Simulation summary

r2SCAN run on an N vacancy with added O near the interface of pseudomorphic Al0.25Ga0.75N on GaN(0001), 1.0 Å into the Al0.25Ga0.75N from interface 1, the Ga face, (0001), of GaN against Al0.25Ga0.75N (remark: one site in one model; not checked against measurements) finished: binding energy of O relative to a free O atom (positive if bound), charge state +1 before and after binding = 8.19 eV, energy cost of removing the bound O as a free atom with the Fermi energy at the valence band edge E_v of GaN = 8.19 eV, O binding energy E_b (free-atom reference, positive if bound, E_F at GaN midgap) = 8.19 eV, energy cost of removing the bound O as a free atom with E_F at the conduction band edge of GaN = 8.19 eV